1. CsMo3Te3, slab cut parallel to the (10-10) plane, ~9 Å thick, outermost Cs replaced by K: HISS (remark: doubtful: the k-mesh, or the interpolation on it, may be too coarse) WF 3.6 eV
2. Ca4Mg(1 1 0) slab in P-421c, 5.0-Å-thick slab: DFT-HSE06 WF 2.7 eV
3. Zr4IrGa(1 0 0) slab in I422, 16.5-Å-thick slab: DFT-r2SCAN WF 3.3 eV
4. Ba2La4Sb3O2(1 0 1) slab in I4/mmm, 14.5-Å-thick slab: WC WF 1.4 eV